Simulation summary

Sc2Mn3Fe [P6_3/mmc], Mg_Sc, sublattice concentration 1/12; HSEsol; DOS within ~0.4 eV of EF: 0.639 states/eV per atom; degree of spin polarisation around EF: -57.81 %; M_tot per cell: 36.47 μB; maximum site-projected spin moment: 2.663 μB
filled β-Mn-type Mo3Ni2N, neutral v_N, supercell of 24 atoms; r2SCAN+SOC; DOS within ~0.4 eV of EF: 0.746 states/eV per atom
Ir4Cu3O12 [Im-3], neutral Cu_Ir, supercell of 38 atoms; r2SCAN+rVV10; DOS within ~0.4 eV of EF: 0.649 states/eV per atom
LaPo [Fm-3m]; HSE06 (remark: doubtful: the k-mesh, or the interpolation on it, may be too coarse); DOS within ~0.4 eV of EF: 0.671 states/eV per atom
Ca6Ir6AlGa2 [Immm]; vdW-DF-C09; DOS within ~0.4 eV of EF: 0.489 states/eV per atom
MoAl5 [R-3c], Ga substituting for Al (next to 9 Al and 3 Mo), 1 in 40; r2SCAN; DOS within ~0.4 eV of EF: 0.243 states/eV per atom
AuCu5Sn4Bi2 [P3m1]; PBEsol; DOS within ~0.4 eV of EF: 0.394 states/eV per atom
theta-TaN [P-6m2], Ba substituting for Ta, 1 in 18; AM05; DOS within ~0.4 eV of EF: 0.199 states/eV per atom
RuCu3Al8 [Pm-3m]; r2SCAN; DOS within ~0.4 eV of EF: 0.401 states/eV per atom
Rh [Fm-3m]; rev-vdW-DF2; DOS within ~0.4 eV of EF: 1.411 states/eV per atom
BaPt3Cu2 [P6/mmm], Rb_Ba, sublattice concentration 1/6; r2SCAN; DOS within ~0.4 eV of EF: 0.529 states/eV per atom
Nb2RuIr9 [P4/mmm], neutral v_Nb, supercell of 48 atoms; SG4; DOS within ~0.4 eV of EF: 0.741 states/eV per atom